First-principles data

Ir in Fm-3m, free-standing [110] NW (diameter 0.97 nm), 14 atoms per unit cell
functional: RPBE on rescaled r2SCAN geometries
remark: not checked against measurements
excess energy over the bulk crystal (0 K): 0.948 eV/atom
excess energy per nominal surface area (0 K): 2.52 J/m²